{"formula": "Ti", "sg": "Im3̄m", "xc": "DFT-LDA", "density of states within about 0.2 eV of the Fermi energy [states/eV per atom]": 2.283, "Fermi-surface average of v_F [10⁵ m/s]": 2.997}
{"formula": "Ru3Ir2NiCu2", "sg": "C222", "xc": "revPBE", "density of states within about 0.2 eV of the Fermi energy [states/eV per atom]": 1.203}
{"formula": "ScMn₅Sn₂C₂", "sg": "I4/mmm", "case": "under biaxial strain of +0.75% in the (110) plane", "xc": "DFT (PBE)", "remark": "doubtful", "density of states within about 0.2 eV of the Fermi energy [states/eV per atom]": 0.797}
{"formula": "TaNbCSi", "sg": "R3m", "xc": "DFT-LDA", "density of states within about 0.2 eV of the Fermi energy [states/eV per atom]": 0.673, "Fermi-surface average of v_F [10⁵ m/s]": 4.986}
{"formula": "ZrAg", "sg": "Pm3̄m", "xc": "DFT-LDA", "density of states within about 0.2 eV of the Fermi energy [states/eV per atom]": 1.544, "Fermi-surface average of v_F [10⁵ m/s]": 2.810}
{"formula": "PtNi₃", "sg": "P2/m", "xc": "DFT (PBEsol)", "density of states within about 0.2 eV of the Fermi energy [states/eV per atom]": 1.457, "Fermi-surface average of v_F [10⁵ m/s]": 2.691, "spin polarisation of the electronic states near the Fermi level [%]": -55.93, "largest atomic spin magnetic moment [μB]": 0.718}
{"formula": "Ti3Zn", "sg": "Pmm2", "xc": "DFT (PBE)", "density of states within about 0.2 eV of the Fermi energy [states/eV per atom]": 1.099, "Fermi-surface average of v_F [10⁵ m/s]": 1.428}
{"formula": "LiNi₃Cu₃Sn", "sg": "Amm2", "case": "under biaxial strain of -0.8% in the (100) plane", "xc": "r2SCAN meta-GGA", "density of states within about 0.2 eV of the Fermi energy [states/eV per atom]": 0.467, "strain energy per atom [meV/atom]": 1.413, "average of the two in-plane principal stresses (tension taken as positive) [GPa]": -2.254}
{"formula": "TiCoNi₂Al₂", "sg": "P3m1", "case": "under biaxial strain of +1% in the (0001) plane", "xc": "WC", "density of states within about 0.2 eV of the Fermi energy [states/eV per atom]": 0.796, "strain energy per atom [meV/atom]": 2.727, "average of the two in-plane principal stresses (tension taken as positive) [GPa]": 3.770}
{"formula": "ordered TiSi₀.₇₅Ge₀.₂₅", "sg": "P2/m", "case": "under biaxial strain of -1% in the (100) plane", "xc": "DFT (PBE)", "density of states within about 0.2 eV of the Fermi energy [states/eV per atom]": 0.554, "strain energy per atom [meV/atom]": 2.608, "average of the two in-plane principal stresses (tension taken as positive) [GPa]": -2.619}
{"formula": "dhcp Cu", "xc": "rev-vdW-DF2", "density of states within about 0.2 eV of the Fermi energy [states/eV per atom]": 0.304, "Fermi-surface average of v_F [10⁵ m/s]": 9.989, "energy relative to the face-centred cubic (fcc) structure [meV/atom]": 3.42}
{"formula": "Ti₅C₂N₃", "sg": "I4/mmm", "case": "under biaxial strain of +1% in the (110) plane", "xc": "DFT (PBEsol)", "density of states within about 0.2 eV of the Fermi energy [states/eV per atom]": 0.340, "strain energy per atom [meV/atom]": 3.861, "average of the two in-plane principal stresses (tension taken as positive) [GPa]": 6.472}
{"formula": "PbSi₃C₂Ge₂", "sg": "Cmm2", "case": "uniaxial strain ∥ [001]: -2%", "xc": "LAK", "density of states within about 0.2 eV of the Fermi energy [states/eV per atom]": 0.252}
{"formula": "TiNiSi2", "sg": "P4/mmm", "case": "-1.5% biaxial strain in the (110) plane", "xc": "DFT (PBE)", "density of states within about 0.2 eV of the Fermi energy [states/eV per atom]": 0.462, "Fermi-surface average of v_F [10⁵ m/s]": 4.152}
{"formula": "AgCrSnS₄", "sg": "P2/m", "xc": "DFT (PBEsol)", "remark": "doubtful", "density of states within about 0.2 eV of the Fermi energy [states/eV per atom]": 0.112, "spin polarisation of the electronic states near the Fermi level [%]": 49.35}
{"formula": "ordered PdNiSi₀.₅Ge₁.₅", "sg": "Pm", "case": "ε_biax = +3% in the (001) plane, all other strains zero", "xc": "DFT-LDA", "density of states within about 0.2 eV of the Fermi energy [states/eV per atom]": 0.316}
{"formula": "CdSe", "sg": "Fm3̄m", "case": "uniaxial strain ∥ [111]: +1.2%", "xc": "SCAN", "remark": "doubtful", "density of states within about 0.2 eV of the Fermi energy [states/eV per atom]": 0.087}
{"formula": "Sn2Si3", "sg": "Cm", "xc": "DFT (PBEsol)", "density of states within about 0.2 eV of the Fermi energy [states/eV per atom]": 0.071}
{"formula": "Ag₅CuSn₂", "sg": "Pmm2", "case": "under biaxial strain of -1% in the (010) plane", "xc": "DFT (PBE)", "density of states within about 0.2 eV of the Fermi energy [states/eV per atom]": 0.284, "average of the two in-plane principal stresses (tension taken as positive) [GPa]": -1.101}
{"formula": "TaCSi", "sg": "Fdd2", "case": "at 1.5 GPa", "xc": "revTPSS", "density of states within about 0.2 eV of the Fermi energy [states/eV per atom]": 0.433}
{"formula": "Ta₃NiSi₄", "sg": "Pm", "xc": "DFT (PBEsol)", "density of states within about 0.2 eV of the Fermi energy [states/eV per atom]": 0.437}
{"formula": "A15 Mo₃Ga", "case": "under biaxial strain of +0.75% in the (001) plane", "xc": "DFT (PBE)", "density of states within about 0.2 eV of the Fermi energy [states/eV per atom]": 0.468, "strain energy per atom [meV/atom]": 2.387, "average of the two in-plane principal stresses (tension taken as positive) [GPa]": 3.420}
{"formula": "ordered TiTa₀.₅Nb₀.₅W₂", "sg": "P2/m", "xc": "SCAN", "density of states within about 0.2 eV of the Fermi energy [states/eV per atom]": 1.077}
{"formula": "Fe₃CoB₄", "sg": "Pm", "case": "+3% strain along the [010] axis, no transverse cell relaxation", "xc": "RPBE", "density of states within about 0.2 eV of the Fermi energy [states/eV per atom]": 0.700, "spin polarisation of the electronic states near the Fermi level [%]": -64.94, "largest atomic spin magnetic moment [μB]": 1.403}